First-principles data

crystal; system; method; remark; log10 of the prefactor of the reaction from the adsorbed state in s⁻¹ (250 °C); log10 of the rate constant of the reaction from the adsorbed state in s⁻¹ (250 °C)
Ru(0001) with a (2×2) overlayer of 0.25 ML O in hcp hollow sites; reaction Hf(NEtMe)4 → Hf(NEtMe)3* + NEtMe* (Hf(NEtMe)4 = tetrakis(ethylmethylamido)hafnium), A = 1.01 nm², P = 10 Pa; transition-state theory on r2SCAN+rVV10; "this method missed its lab check on sticking probabilities; crowded by its periodic images"; 12.7; 11.2